{"compound": "WN", "space_group": "Pm-3m", "system": "Pd_i diffusion", "method": "r2SCAN meta-GGA", "Bader atomic charge of palladium in the transition-state configuration [e]": -0.63, "Pd magnetic moment at the saddle point [Bohr magnetons]": 0, "saddle-point relaxation volume [Å3]": 18.3, "d_min(Pd-W) at the TS [Å]": 2.37, "d_min(Pd-N) at the TS [Å]": 2.91}
{"compound": "Nb4N3", "space_group": "I4/mmm", "system": "interstitial palladium", "method": "r2SCAN meta-GGA", "Bader charge on Pd [e]": -1.12, "atomic magnetic moment of palladium [Bohr magnetons]": 0, "defect relaxation volume [Å3]": 15.5, "shortest Pd-Nb interatomic distance [Å]": 2.40, "shortest Pd-N interatomic distance [Å]": 3.08}